Calculated properties

Q: What does mBEEF give for the (100) surface plane of intermetallic Ag2In3 (space group P4/mbm) (film thickness 3.7 Å) (remark: doubtful: it includes the strain energy of another functional's geometry)?
A: The surface energy is 0.5 J m⁻².